Ga-doped polar orthorhombic ZrO2 (Pca2₁) with Ga on 6.25% of cation sites and charge-compensating vacancies on 1.56% of O sites, (001) epitaxial film, biaxial strain of -1%, alloy modelled by one Zr30Ga2O63 SQS, spatially uniform switching via a tetragonal structure by r2SCAN+rVV10 (remark: not checked against measurements; the reversed state isn't stable) => barrier to the t-phase 11.2 meV per formula unit
Sr-doped polar orthorhombic ZrO2 (Pca2₁) with Sr on 6.25% of cation sites and charge-compensating vacancies on 3.12% of O sites, (111) epitaxial film, biaxial strain of -2%, alloy modelled by one Zr30Sr2O62 SQS, spatially uniform switching via a tetragonal structure by r2SCAN+rVV10 (remark: not checked against measurements; the tetragonal structure is distorted; the reversed state isn't stable) => barrier to the t-phase 18.4 meV per formula unit